Simulation summary

Pca2_1 Hf₀.₅Zr₀.₅O₂ (010) slab in vacuum (6 cation layers), polar axis c, Hf and Zr in alternate planes, 2×1 cell, bare, doped with 1 Ge for Hf per 53 Å² cell, dopants in the outermost cation layer
functional: LDA on r2SCAN+rVV10 geometries
remark: not checked against measurements
Ge dissolution energy from rutile-phase GeO₂, with monoclinic HfO₂ as by-product: -0.240 eV per Ge
dopant-induced shift in the vacuum-level step ΔE_vac (dopant side minus far side): -0.23 eV

a free-standing (010) film of 6 cation layers cut from polar orthorhombic (Pca21) ZrO2, polar axis c, 2×1 cell, bare, doped with 1 Ge for Zr per 54 Å² cell, dopants in the middle layers
functional: r2SCAN on r2SCAN+rVV10 geometries
remark: not checked against measurements
Ge dissolution energy from rutile-phase GeO₂, with monoclinic ZrO₂ as by-product: 0.229 eV per Ge
magnitude of the dopant-induced change in the vacuum potential step across the slab: 0.19 eV